DFT results

According to AM05, cubic NiPtSi (F-43m) (P = 10 GPa) has a N(E) within ~0.2 eV of E_F of 0.564 states/eV per atom and a Fermi-surface average of v_F of 7.061 10⁵ m/s. According to PBE, tetragonal GeHf2N4 (I-42d) has an effective mass of electrons of 0.57 m_e. According to PET-OMat-S (machine-learned potential), cubic CdKF3 has a bulk modulus B_0 of 56 GPa. At the PBEsol level, monoclinic MnCdSeTe (Cm) (uniaxially strained by -1.5% along [100]) shows a volume per atom of 28 Å³/atom. According to LDA, cubic InAs (F-43m) (+3.6% [001]/[110] shear strain) has a nearest-neighbor distance averaged over all atoms of 2.598 Å, a smallest first-neighbour distance of arsenic of 2.598 Å and a longest As–X distance (X = first-shell neighbor) of 2.624 Å. At the PET-OMAD-S (machine-learned potential) level, Zr3Al (Pm-3n) (on the lattice of Nb3Al) shows a bulk modulus B_0 of 185 GPa. At the PET-MAD-S 1.6 (machine-learned potential) level, monoclinic CuCaF3 (P2/m) (remark: without LO-TO splitting) shows a highest phonon wavenumber at q = 0 (without LO–TO splitting) of 560 1/cm. According to PBEsol, orthorhombic NbTi (Cmmm) (remark: without LO-TO splitting) has a highest phonon wavenumber at q = 0 (without LO–TO splitting) of 176 1/cm. According to rSCAN, Zn5S3SeTe (Imm2) has a formation energy of -0.8 eV atom⁻¹. At the PET-MAD-S 1.6 (machine-learned potential) level, orthorhombic WTi (Cmmm) (uniaxially strained by +1.2% along [001]) shows a ΔE vs. the undeformed cell of 1.176 meV/atom and a uniaxial stress (+ tensile, − compressive) of 1.856 GPa. According to PBEsol, orthorhombic HfTiSi2 (Pmmm) has a volume per atom of 16 Å³/atom. According to LDA, GeSi5 (Imm2) (remark: without LO-TO splitting) has a highest phonon wavenumber at q = 0 (without LO–TO splitting) of 511 1/cm. According to PBEsol, Ge3SiO8 (C2/m) (-2.4% uniaxial strain along [001], other dimensions held) has an orientationally averaged effective hole mass (harmonic average) of 1.303 m_e, a ΔE vs. the undeformed cell of 5.937 meV/atom and a uniaxial stress (+ tensile, − compressive) of -8.413 GPa. At the PBEsol level, orthorhombic Pb2SnSiGe4 (Amm2) shows a calculated energy gap of 0.0 eV. According to PBE, a freestanding sheet of GeSe (+0.75% in-plane biaxial strain) has an electron affinity χ of 3.4 eV. At the PBE level, trigonal Cd6S4SeTe (P3m1) shows a volume per atom of 28 Å³/atom.